Calculated properties

Calculations on C4 Si2 V1 W1 (space group P3m1) with DFT (r2SCAN) yield a ΔH_f of -0.01 eV per atom.

Calculations on In2 Nb1 Zn1 (space group P4/mmm) with DFT (LDA) yield a ΔH_f of 0.04 eV per atom.

With DFT (PBEsol), we obtain for In1 Sm2 Zn1 (space group P4/mmm) a ΔH_f of -0.39 eV per atom.

Calculations on In1 Li1 Mo1 Os1 (space group F-43m) with mBEEF yield a ΔH_f of -0.03 eV per atom.

Calculations on tungsten monosulfide (WS) (space group P-6m2) with DFT (LDA) yield a ΔH_f of -0.14 eV per atom.

Calculations on Br3 I3 In1 Na2 Sb1 (space group P1) with MS2 (remark: doubtful: it includes the strain energy of another functional's geometry) yield a ΔH_f of -0.95 eV per atom.

Calculations on Cu1 Ga3 Sc2 (space group P3m1) with DFT (PBEsol) yield a ΔH_f of -0.61 eV per atom.

With DFT (PBEsol), we obtain for ordered LaAl1.5Ga0.5 (space group Pmm2) a ΔH_f of -0.51 eV per atom.